Calculated properties

corundum Al2O3 (space group R-3c, no. 167), Ni_i migration, q=+2, unpaired electrons: 2 by HSE06 (remark: By the program's test, r2SCAN's top is a crossing of two electronic states, and not a smooth saddle) → 3D migration barrier 3.23 eV